DFT results

C$_{20}$H$_{20}$Br$_4$O$_8$ (P$\bar{1}$, #2) was studied in r2SCAN+rVV10 shifted to the HSE06 gap, where its principal refractive index at 589 nm (axis inclined 32° to c) equals 1.65, its refractive index n at 38° from [010] (λ = 589 nm) equals 1.81 and its principal refractive index at 589 nm (31° from a) equals 3.47. Within r2SCAN shifted to the HSE06 gap + spin-orbit coupling, the bismuth scandium oxide Bi$_3$ScO$_6$ (P2$_1$/c, #14) is found to have a refractive index at 589 nm approximately along c* of 2.64, a refractive index along the b axis at 589 nm of 2.65 and a principal refractive index at 589 nm (3° from a) of 2.68. Within r2SCAN+U shifted to the HSE06 gap, SrCr(PO$_4$)$_2$ (C2/m, #12) is found to have a principal refractive index at 589 nm (35° from a) of 1.78, a principal refractive index at 589 nm (axis inclined 40° to c) of 2.11 and a refractive index along the b axis at 589 nm of 2.17. Within r2SCAN+rVV10 shifted to the HSE06 gap, C$_6$H$_{12}$O$_{14}$P$_2$Zn (P$\bar{1}$, #2) is found to have a principal refractive index at 589 nm (axis inclined 41° to c) of 1.54, a principal refractive index at 589 nm (44° from a) of 1.66 and a refractive index n at 23° from [010] (λ = 589 nm) of 1.78. Within r2SCAN shifted to the HSE06 gap, Rb$_2$PuAs$_2$O$_6$ (C2/m, #12) is found to have a principal refractive index at 589 nm (axis inclined 4° to c) of 1.73, a refractive index along the b axis at 589 nm of 1.92 and a 589 nm index of refraction with vibration direction approximately normal to (100) of 1.94. In experiments on BaTiGe3O9 (hexagonal, benitoite-like superstructure), the refractive index is 1.838 (single crystal, at 589 nm, in the basal plane, 298 K, quenched) and the refractive index is 1.886 (single crystal, at 589 nm, along c, 298 K, quenched). BaTiGe3O9 (P-6c2) was studied in r2SCAN shifted to the HSE06 gap, where its index of refraction at 589 nm for light polarized perpendicular to the c-axis equals 1.81 and its RI at 589 nm (along c) equals 1.85. the sodium silver chloride NaAg$_5$Cl$_{12}$ (P$\bar{1}$, #2) was studied in r2SCAN+rVV10 shifted to the HSE06 gap, where its principal refractive index at 589 nm (56° from a) equals 2.00, its refractive index at 589 nm approximately along c* equals 2.33 and its refractive index n at 33° from [010] (λ = 589 nm) equals 2.86. Within r2SCAN shifted to the HSE06 gap + spin-orbit coupling, PbSeBr$_6$ (R$\bar{3}$, #148) is found to have an index of refraction at 589 nm for light polarized perpendicular to the c-axis of 3.66 and a RI at 589 nm (along c) of 3.54. Within r2SCAN shifted to the HSE06 gap + spin-orbit coupling, BaPb2Br6 (P-31m) is found to have an index of refraction at 589 nm for light polarized perpendicular to the c-axis of 2.14 and a RI at 589 nm (along c) of 2.11. the sodium yttrium protactinium sulfide NaY$_2$PaS$_6$ (R3, #146) was studied in r2SCAN+rVV10 shifted to the HSE06 gap, where its index of refraction at 589 nm for light polarized perpendicular to the c-axis equals 2.46 and its RI at 589 nm (along c) equals 2.45. Within r2SCAN shifted to the HSE06 gap, the cesium palladium ruthenium oxide CsPdRu$_2$O$_8$ (C2/m, #12) is found to have a refractive index along the b axis at 589 nm of 2.72, a principal refractive index at 589 nm (20° from a) of 2.12 and a principal refractive index at 589 nm (axis inclined 33° to c) of 2.10. the rubidium sodium gallium iodide Rb$_2$NaGaI$_4$ (P2/m, #10) was studied in r2SCAN+rVV10 shifted to the HSE06 gap, where its refractive index at 589 nm approximately along c* equals 1.99, its refractive index along the b axis at 589 nm equals 2.02 and its principal refractive index at 589 nm (4° from a) equals 2.02. Cs$_2$SrP$_2$O$_6$ (R$\bar{3}$m, #166) was studied in r2SCAN shifted to the HSE06 gap, where its index of refraction at 589 nm for light polarized perpendicular to the c-axis equals 1.72 and its RI at 589 nm (along c) equals 1.71. Within r2SCAN shifted to the HSE06 gap, NbO(AsO4) (Pnma) is found to have a n (E ∥ a, λ = 589 nm) of 1.91, a refractive index along the b axis at 589 nm of 2.01 and a RI at 589 nm (along c) of 1.94. Within r2SCAN shifted to the HSE06 gap, Ir$_2$(SO$_4$)$_3$ (R$\bar{3}$, #148) is found to have an index of refraction at 589 nm for light polarized perpendicular to the c-axis of 1.93 and a RI at 589 nm (along c) of 1.91. Within r2SCAN+rVV10 shifted to the HSE06 gap, the cesium sodium ruthenium chloride CsNaRuCl$_6$ (C2, #5) is found to have a principal refractive index at 589 nm (axis inclined 12° to c) of 1.79, a principal refractive index at 589 nm (14° from a) of 1.85 and a refractive index along the b axis at 589 nm of 1.91. NiSeO$_2$ (P1, #1) was studied in r2SCAN+U shifted to the HSE06 gap, where its principal refractive index at 589 nm (axis inclined 42° to c) equals 2.23, its principal refractive index at 589 nm (12° from a) equals 2.36 and its refractive index n at 37° from [010] (λ = 589 nm) equals 2.47. NH$_4$CN$_7$ (P2$_1$, #4) was studied in r2SCAN+rVV10 shifted to the HSE06 gap, where its principal refractive index at 589 nm (33° from a) equals 1.47, its refractive index along the b axis at 589 nm equals 1.77 and its principal refractive index at 589 nm (axis inclined 22° to c) equals 2.16. C$_{12}$H$_{24}$CuN$_{10}$O$_8$ (P$\bar{1}$, #2) was studied in r2SCAN+rVV10 shifted to the HSE06 gap, where its principal refractive index at 589 nm (7° from a) equals 1.47, its refractive index n at 43° from [010] (λ = 589 nm) equals 1.71 and its principal refractive index at 589 nm (axis inclined 37° to c) equals 1.84. the potassium thallium zinc chloride KTlZn$_2$Cl$_8$ (C2/m, #12) was studied in r2SCAN+rVV10 shifted to the HSE06 gap, where its refractive index along the b axis at 589 nm equals 1.89, its refractive index along a* (λ = 589 nm) equals 1.90 and its RI at 589 nm (along c) equals 1.94. Within r2SCAN shifted to the HSE06 gap, Na$_3$Ca$_3$IO$_8$ (R$\bar{3}$m, #166) is found to have an index of refraction at 589 nm for light polarized perpendicular to the c-axis of 1.74 and a RI at 589 nm (along c) of 1.71. KVOF$_3$ (Pnma, #62) was studied in r2SCAN+U shifted to the HSE06 gap, where its n (E ∥ a, λ = 589 nm) equals 1.52, its refractive index along the b axis at 589 nm equals 1.49 and its RI at 589 nm (along c) equals 1.75. Within r2SCAN shifted to the HSE06 gap, the lanthanum lutetium rhodium oxide La$_2$LuRhO$_6$ (P2$_1$/c, #14) is found to have a refractive index at 589 nm approximately along c* of 2.22, a principal refractive index at 589 nm (3° from a) of 2.24 and a refractive index along the b axis at 589 nm of 2.25. SrMg2Bi2 (I4/mmm) was studied in r2SCAN shifted to the HSE06 gap + spin-orbit coupling, where its index of refraction at 589 nm for light polarized perpendicular to the c-axis equals 4.45 and its RI at 589 nm (along c) equals 4.54.